DFT results

Calculations on GeIBr2 in C2/m with PET-OMat-S+D3(BJ) (machine-learned potential) yield a GH of 4.06 GPa, a VRH Young's modulus of 10.18 GPa and a Poisson's ratio (Hill) of 0.252.